Calculated properties

DFT-LDA run on NaTaO3 crystallized in a perovskite lattice, (111) thin film at a biaxial misfit strain of 0%, Pnma symmetry (remark: not checked against measurements; functionals give different space groups) finished: strain energy relative to the stress-free cell = 2.0 meV per formula unit, mean in-plane stress (positive if tensile) = -0.7 GPa
r2SCAN+rVV10 run on perovskite-type SrTiO3 in which barium replaces 4 of the strontium atoms in 8 formula units, one quasi-random cell, (110) film at -2% biaxial strain, space group Ama2 (remark: not checked against measurements; for one orientation of the dopants) finished: strain energy relative to the stress-free cell = 51.6 meV per formula unit, mean in-plane stress (positive if tensile) = -7.5 GPa
DFT (PBEsol) run on rutile-type TiO2 with 2 substitutional Y on the Ti sublattice and 1 vacancy on the O sublattice per 8-formula-unit cell, most stable structure found, monoclinic Cm, (110) film epitaxially constrained to IrO2 (remark: not checked against measurements; the rutile cell may be better seen as another phase, as it has trigonal-prismatic sites; the rutile cell is partly reconstructed; for one orientation of the dopants) finished: strain energy relative to the stress-free cell = 69.7 meV per formula unit, mean in-plane stress (positive if tensile) = -1.7 GPa
DFT-LDA run on RP Sr4Hf3O10, (001) epilayer with 0% biaxial strain, sp. gr. P21/c (remark: not checked against measurements; the Ruddlesden-Popper cell can't hold tilts that may lower it) finished: strain energy relative to the stress-free cell = 0.2 meV per formula unit, mean in-plane stress (positive if tensile) = 0.0 GPa
r2SCAN+rVV10 run on perovskite KTaO3, (111) film at -2% biaxial strain, space group R-3m (remark: not checked against measurements) finished: strain energy relative to the stress-free cell = 62.7 meV per formula unit, mean in-plane stress (positive if tensile) = -8.1 GPa